## TaHf2Si2 (P4/mbm, No. 127)
r²SCAN results
mean Bader basin volume V_Bader of Hf: 14.1 Å3
mean Bader basin volume V_Bader of Ta: 19.0 Å3
mean Bader basin volume V_Bader of Si: 19.1 Å3

## SrRhAs2 (Imm2)
r²SCAN results
mean Bader basin volume V_Bader of Sr: 18.9 Å3
mean Bader basin volume V_Bader of Rh: 18.2 Å3
mean Bader basin volume V_Bader of As: 25.9 Å3

## MoNaKF6 (P-31c, No. 163)
r2SCAN+U results
mean Bader basin volume V_Bader of K: 20.7 Å3
mean Bader basin volume V_Bader of Na: 8.3 Å3
mean Bader basin volume V_Bader of Mo: 10.5 Å3
mean Bader basin volume V_Bader of F: 17.7 Å3

## MgAgTl2Br5 (Cmc21, No. 36)
r2SCAN+rVV10 results
mean Bader basin volume V_Bader of Tl: 30.3 Å3
mean Bader basin volume V_Bader of Ag: 22.7 Å3
mean Bader basin volume V_Bader of Mg: 6.2 Å3
mean Bader basin volume V_Bader of Br: 34.5 Å3

## ZnCaSiO4 (Cmcm, No. 63)
r²SCAN results
mean Bader basin volume V_Bader of Ca: 11.3 Å3
mean Bader basin volume V_Bader of Zn: 11.0 Å3
mean Bader basin volume V_Bader of Si: 2.8 Å3
mean Bader basin volume V_Bader of O: 14.8 Å3

## AlMnMgS4 (Imma, No. 74)
r²SCAN results
mean Bader basin volume V_Bader of Mg: 6.3 Å3
mean Bader basin volume V_Bader of Mn: 10.2 Å3
mean Bader basin volume V_Bader of Al: 4.7 Å3
mean Bader basin volume V_Bader of S: 28.2 Å3

## Zr3SrO4F6 (Fm-3m, No. 225)
r²SCAN results
mean Bader basin volume V_Bader of Sr: 16.6 Å3
mean Bader basin volume V_Bader of Zr: 9.4 Å3
mean Bader basin volume V_Bader of O: 11.6 Å3
mean Bader basin volume V_Bader of F: 11.9 Å3

## SrAu11Zn (C2/m)
r²SCAN results
mean Bader basin volume V_Bader of Sr: 17.9 Å3
mean Bader basin volume V_Bader of Au: 19.8 Å3
mean Bader basin volume V_Bader of Zn: 11.5 Å3

## Sn2CaAs2 (R-3m, No. 166)
r2SCAN+rVV10 results
mean Bader basin volume V_Bader of Ca: 14.4 Å3
mean Bader basin volume V_Bader of Sn: 25.3 Å3
mean Bader basin volume V_Bader of As: 32.4 Å3

## CsC2O2 (C2/m)
r²SCAN results
mean Bader basin volume V_Bader of Cs: 35.9 Å3
mean Bader basin volume V_Bader of C: 8.5 Å3
mean Bader basin volume V_Bader of O: 18.8 Å3

## IrTl2KBr8 (P2/m, No. 10)
r2SCAN+rVV10 results
mean Bader basin volume V_Bader of K: 22.3 Å3
mean Bader basin volume V_Bader of Tl: 26.9 Å3
mean Bader basin volume V_Bader of Ir: 16.1 Å3
mean Bader basin volume V_Bader of Br: 35.2 Å3

## Cs2HfMo3O12 (C2/c)
r²SCAN results
mean Bader basin volume V_Bader of Cs: 36.9 Å3
mean Bader basin volume V_Bader of Hf: 10.0 Å3
mean Bader basin volume V_Bader of Mo: 11.0 Å3
mean Bader basin volume V_Bader of O: 18.1 Å3

## Ir2Ni6Si (C2/m, No. 12)
r²SCAN results
mean Bader basin volume V_Bader of Ni: 10.3 Å3
mean Bader basin volume V_Bader of Ir: 16.6 Å3
mean Bader basin volume V_Bader of Si: 9.0 Å3

## Y4PdPt3 (Pmm2)
r²SCAN results
mean Bader basin volume V_Bader of Y: 15.4 Å3
mean Bader basin volume V_Bader of Pd: 27.2 Å3
mean Bader basin volume V_Bader of Pt: 29.6 Å3

## PaGaI6 (C2/m, No. 12)
r2SCAN+rVV10 results
mean Bader basin volume V_Bader of Ga: 22.6 Å3
mean Bader basin volume V_Bader of Pa: 21.0 Å3
mean Bader basin volume V_Bader of I: 49.2 Å3

## Rh9Zr3Y3Si2 (P-62m, No. 189)
r²SCAN results
mean Bader basin volume V_Bader of Y: 14.2 Å3
mean Bader basin volume V_Bader of Zr: 13.3 Å3
mean Bader basin volume V_Bader of Rh: 20.9 Å3
mean Bader basin volume V_Bader of Si: 11.4 Å3